Relaxed structures from a DFT study of B on Ga's site next to Cd on Ga's site in GaN (P63mc)

They can include metastable forms, forms that only their symmetry keeps from distorting, and reference structures, such as a clean host or a free molecule. Many lattices were held, and may come from another functional. Learned potentials proposed many of the starting structures, and made any amorphous part.

A supercell with the defect (1 B, 1 Cd, 34 Ga and 36 N atoms, charge -1), relaxed in r2SCAN:
72
Lattice="-7.9599 2.7574 5.1846 7.9599 -2.7574 5.1846 4.7759 8.2721 5.1846" pbc="T T T"
N -0.021 1.825 1.957
Ga 1.583 0.886 2.549
Ga -1.617 0.913 2.605
N 6.324 -1.848 4.538
N 1.571 0.913 4.529
N -3.015 3.588 4.466
N 0.048 3.669 4.548
N -1.637 0.898 4.559
N 4.787 0.907 4.59
N 3.221 3.721 4.586
Ga 4.743 -0.94 5.183
Ga -3.259 1.849 5.176
Ga -0.021 1.824 5.183
Ga 3.172 1.846 5.18
Ga 6.398 1.808 5.184
Ga -1.565 4.572 5.182
Ga 1.611 4.609 5.192
Ga 4.835 4.619 5.193
Ga 3.252 7.353 5.182
N 6.345 7.356 6.863
N 4.738 -0.95 7.14
N -3.195 1.842 7.13
N 0 1.818 7.146
N 6.39 1.838 7.126
N -1.585 4.581 7.146
N 1.577 4.612 7.136
N 4.8 4.588 7.131
N 7.958 4.599 7.136
N 3.181 7.349 7.131
N -0.005 7.377 7.142
N 3.154 1.826 7.167
N -4.778 4.599 7.348
Ga 4.804 6.447 7.707
Ga 7.912 6.462 7.692
Ga 1.566 0.845 7.825
Ga -1.609 0.915 7.771
Ga 4.792 0.908 7.756
Ga 7.972 0.907 7.779
Ga -3.185 3.676 7.811
Ga 0.012 3.658 7.781
Ga 3.184 3.701 7.769
Ga 6.376 3.667 7.788
Ga 9.556 3.685 7.774
Ga -4.77 6.444 7.807
Ga -1.589 6.426 7.763
Ga 1.584 6.448 7.782
Ga -0.056 9.214 7.829
N 0.034 3.61 9.737
N 6.385 3.673 9.744
N 9.591 3.692 9.731
N 3.178 3.875 9.67
N -1.576 6.406 9.716
N 7.933 6.442 9.664
N 1.54 6.505 9.739
N 4.794 6.463 9.674
N 1.408 0.53 9.756
N -2.986 9.263 9.817
N -0.254 9.324 9.809
Ga 6.362 7.359 10.346
B -1.66 10.102 10.334
Ga 0.001 1.735 10.372
Cd 3.118 1.796 10.351
Ga 1.582 4.634 10.365
Ga 4.783 4.626 10.359
Ga 7.975 4.616 10.359
Ga 3.19 7.338 10.364
Ga -0.06 7.425 10.37
N 1.595 4.603 12.326
N 4.781 4.613 12.334
N 3.208 7.337 12.335
N 6.36 7.332 12.271
Ga 4.817 6.446 13.014

A supercell with the defect (1 B, 1 Cd, 34 Ga and 36 N atoms, charge -1), relaxed in HSE06:
72
Lattice="-7.9599 2.7574 5.1846 7.9599 -2.7574 5.1846 4.7759 8.2721 5.1846" pbc="T T T"
N -0.021 1.824 1.957
Ga 1.584 0.888 2.548
Ga -1.617 0.913 2.604
N 6.324 -1.848 4.539
N 1.572 0.912 4.53
N -3.014 3.588 4.467
N 0.048 3.669 4.549
N -1.636 0.898 4.558
N 4.787 0.907 4.591
N 3.221 3.722 4.587
Ga 4.744 -0.94 5.183
Ga -0.02 1.825 5.182
Ga 3.172 1.845 5.18
Ga 6.397 1.808 5.184
Ga -3.256 1.851 5.176
Ga -1.566 4.571 5.18
Ga 1.611 4.61 5.192
Ga 4.835 4.62 5.193
Ga 3.252 7.355 5.182
N 6.345 7.355 6.862
N 4.738 -0.95 7.141
N -3.195 1.842 7.131
N -0.001 1.818 7.147
N 6.389 1.837 7.127
N -1.585 4.581 7.146
N 1.577 4.612 7.136
N 4.799 4.588 7.132
N 7.958 4.599 7.136
N 3.18 7.349 7.132
N -0.006 7.377 7.143
N 3.155 1.826 7.168
N -4.777 4.6 7.35
Ga 4.802 6.446 7.705
Ga 7.914 6.461 7.69
Ga 1.566 0.844 7.825
Ga -1.609 0.916 7.771
Ga 4.792 0.907 7.757
Ga 7.972 0.907 7.778
Ga -3.185 3.676 7.811
Ga 0.011 3.658 7.78
Ga 3.184 3.701 7.77
Ga 6.376 3.667 7.786
Ga 9.557 3.684 7.773
Ga -4.77 6.443 7.807
Ga -1.59 6.426 7.763
Ga 1.584 6.448 7.781
Ga -0.057 9.214 7.827
N 0.033 3.611 9.737
N 6.384 3.674 9.744
N 9.591 3.692 9.732
N 3.178 3.873 9.671
N -1.577 6.407 9.718
N 7.933 6.443 9.665
N 1.541 6.504 9.738
N 4.794 6.463 9.674
N 1.41 0.533 9.756
N -2.985 9.264 9.818
N -0.254 9.324 9.81
Ga 6.362 7.358 10.345
B -1.659 10.1 10.336
Ga 0.001 1.733 10.371
Cd 3.121 1.795 10.353
Ga 1.583 4.633 10.364
Ga 4.78 4.626 10.357
Ga 7.974 4.616 10.358
Ga 3.189 7.34 10.362
Ga -0.06 7.423 10.369
N 1.595 4.602 12.327
N 4.78 4.613 12.336
N 3.207 7.337 12.335
N 6.359 7.332 12.27
Ga 4.818 6.447 13.012

A supercell with the defect (1 B, 1 Cd, 34 Ga and 36 N atoms, charge -1), relaxed in PBEsol:
72
Lattice="-7.9599 2.7574 5.1846 7.9599 -2.7574 5.1846 4.7759 8.2721 5.1846" pbc="T T T"
N -0.022 1.824 1.956
Ga 1.583 0.886 2.546
Ga -1.617 0.913 2.604
N 6.325 -1.847 4.538
N 1.571 0.913 4.526
N -3.019 3.59 4.467
N 0.047 3.669 4.548
N -1.639 0.899 4.558
N 4.786 0.907 4.589
N 3.221 3.721 4.585
Ga 4.743 -0.94 5.184
Ga -0.021 1.824 5.183
Ga 3.171 1.845 5.179
Ga 6.397 1.808 5.185
Ga -3.261 1.851 5.177
Ga -1.567 4.572 5.182
Ga 1.611 4.609 5.192
Ga 4.834 4.62 5.193
Ga 3.253 7.354 5.182
N 6.346 7.354 6.856
N 4.737 -0.95 7.141
N -3.195 1.842 7.13
N 0.001 1.818 7.146
N 6.389 1.837 7.127
N -1.585 4.581 7.145
N 1.577 4.612 7.136
N 4.799 4.587 7.131
N 7.958 4.598 7.136
N 3.181 7.349 7.131
N -0.005 7.378 7.142
N 3.154 1.826 7.165
N -4.777 4.599 7.344
Ga 4.804 6.446 7.707
Ga 7.913 6.461 7.692
Ga 1.568 0.846 7.828
Ga -1.609 0.916 7.771
Ga 4.791 0.908 7.756
Ga 7.972 0.907 7.779
Ga -3.185 3.676 7.81
Ga 0.011 3.658 7.781
Ga 3.184 3.7 7.769
Ga 6.377 3.667 7.788
Ga 9.557 3.684 7.774
Ga -4.77 6.444 7.806
Ga -1.589 6.426 7.764
Ga 1.585 6.448 7.783
Ga -0.057 9.214 7.831
N 0.033 3.611 9.736
N 6.385 3.674 9.745
N 9.592 3.692 9.731
N 3.178 3.871 9.671
N -1.576 6.406 9.716
N 7.933 6.442 9.664
N 1.541 6.504 9.738
N 4.794 6.462 9.673
N 1.412 0.531 9.758
N -2.98 9.266 9.819
N -0.26 9.326 9.812
Ga 6.362 7.359 10.346
B -1.656 10.096 10.34
Ga 0.004 1.735 10.371
Cd 3.118 1.797 10.352
Ga 1.581 4.632 10.365
Ga 4.782 4.625 10.359
Ga 7.975 4.616 10.36
Ga 3.19 7.339 10.363
Ga -0.059 7.424 10.37
N 1.594 4.602 12.326
N 4.78 4.614 12.335
N 3.209 7.337 12.335
N 6.36 7.333 12.271
Ga 4.818 6.447 13.015

A supercell with the defect (1 B, 1 Cd, 34 Ga and 36 N atoms, charge -1), relaxed in RPBE:
72
Lattice="-7.9599 2.7574 5.1846 7.9599 -2.7574 5.1846 4.7759 8.2721 5.1846" pbc="T T T"
N -0.023 1.825 1.957
Ga 1.582 0.882 2.543
Ga -1.618 0.913 2.606
N 6.323 -1.847 4.538
N 1.569 0.913 4.524
N -3.018 3.59 4.465
N 0.048 3.669 4.549
N -1.643 0.898 4.56
N 4.786 0.907 4.591
N 3.222 3.723 4.585
Ga 4.741 -0.941 5.184
Ga -3.266 1.85 5.176
Ga -0.024 1.823 5.182
Ga 3.169 1.846 5.176
Ga 6.4 1.806 5.183
Ga -1.567 4.572 5.183
Ga 1.611 4.611 5.192
Ga 4.837 4.618 5.192
Ga 3.257 7.353 5.181
N 6.345 7.354 6.847
N 4.735 -0.952 7.142
N -3.195 1.842 7.13
N 0.002 1.817 7.146
N 6.39 1.837 7.126
N -1.585 4.58 7.146
N 1.577 4.613 7.136
N 4.8 4.586 7.132
N 7.959 4.599 7.137
N 3.182 7.348 7.131
N -0.004 7.38 7.143
N 3.152 1.827 7.164
N -4.777 4.6 7.347
Ga 4.806 6.446 7.705
Ga 7.91 6.463 7.69
Ga 1.568 0.846 7.83
Ga -1.609 0.915 7.77
Ga 4.789 0.909 7.753
Ga 7.971 0.906 7.78
Ga -3.184 3.675 7.811
Ga 0.012 3.657 7.781
Ga 3.184 3.7 7.768
Ga 6.378 3.666 7.79
Ga 9.557 3.685 7.774
Ga -4.77 6.445 7.805
Ga -1.588 6.425 7.762
Ga 1.585 6.448 7.784
Ga -0.057 9.214 7.835
N 0.035 3.607 9.737
N 6.386 3.673 9.747
N 9.594 3.694 9.732
N 3.179 3.876 9.671
N -1.574 6.403 9.715
N 7.931 6.443 9.66
N 1.539 6.507 9.74
N 4.795 6.463 9.67
N 1.41 0.524 9.759
N -2.975 9.265 9.823
N -0.266 9.33 9.816
Cd 3.113 1.799 10.35
Ga 6.363 7.36 10.346
B -1.657 10.095 10.342
Ga 0.005 1.734 10.371
Ga 1.58 4.635 10.366
Ga 4.784 4.626 10.36
Ga 7.978 4.618 10.36
Ga 3.192 7.337 10.364
Ga -0.061 7.428 10.37
N 1.594 4.602 12.326
N 4.781 4.615 12.335
N 3.211 7.335 12.336
N 6.36 7.333 12.269
Ga 4.819 6.447 13.02
